When MgRuB (Fddd) is calculated with DFT (r2SCAN), the volume is 13 Å³/atom.